First-principles data

## Ta-Ru-Cu compound Ta3Ru4Cu [Pmmm], +3% uniaxial strain along [001]
rev-vdW-DF2 results
electronic DOS in a window of about ±0.2 eV centered on the Fermi energy: 0.356 states/eV per atom

## Ta-Ag-Au compound Ta6AgAu3 [Amm2]
r²SCAN results
lattice parameter a: 4.772 Å
unit-cell edge length b: 4.772 Å
lattice parameter c: 15.40 Å
theoretical density: 16.90 g/cm3
nearest-neighbor distance averaged over all atoms: 2.823 Å